Task: estimate the r2SCAN+rVV10 result for hexagonal lanthanum oxysulfide (space group P-3m1, trigonal).
Answer: density ρ 5.78 g/cm3, E_hull (compound itself excluded from the hull) -118 meV/atom and cohesive energy per atom 6.93 eV per atom
When La2O2S (P-3m1) is measured, the density is 5.77 g/cm³.

Task: estimate the DFT-r2SCAN result for BaMn2Cu2Sb3 (space group P4mm).
Answer: density ρ 6.34 g/cm3, cohesive energy per atom 3.36 eV per atom and total DOS at the Fermi energy 0.466 per eV per atom